DFT results

Co3Si in P63/mmc, (0001) surface, 7.8 Å film; WC; density of states within about 0.2 eV of the Fermi level: 1.604 states/eV per atom
ordered GaP₀.₅As₀.₅ in #31, phosphorus-site tellurium, 1 in every 8 substituted; GGA-PBEsol; theoretical widest gap near the Fermi level: 0.816 eV; theoretical gap between filled and empty levels: 0.000 eV [experimental value: undoped GaP0.5As0.5 (alloy, F-43m): band gap = 2.05 eV]
alpha-PbO2-type germanium oxide (010) surface, 5.4 Å thin film; GGA-PBE; mean distance to the nearest neighbour: 1.834 Å; distance between the film's outermost nuclei: 4.964 Å; shortest distance between two atoms: 1.829 Å
indium(III) arsenide (110) surface, 13.1 Å thin film; WC (remark: doubtful: it includes the strain energy of another functional's geometry); surface energy: 0.53 J/m² [experimental value: surface energy = 0.43 J/m² (single crystal, (110) face, indentation)]
HfNbAlC in #164, hafnium-site scandium, dopant: Sc, 25%; r²SCAN; density of states within about 0.4 eV of the Fermi level: 0.371 states/eV per atom
nickel diarsenide, slab cut parallel to the (001) plane, film thickness ~9 Å; GGA-PBEsol; theoretical band gap: 0.00 eV
Si5C in I-4m2, (100) surface, 5.4 Å film, hydrogen-capped; MACE-MPA-0 (machine-learned potential); surface energy relative to the bulk and H2 molecules: -0.310 J/m²
ordered Sb₂Se₁.₅Te₁.₅ in #6, two-dimensional crystal, 1 monolayer; PBE+D3(BJ); mean distance to the nearest neighbour: 2.911 Å; height between the outermost atoms: 7.303 Å; lattice constant a: 4.119 Å; lattice constant b: 7.125 Å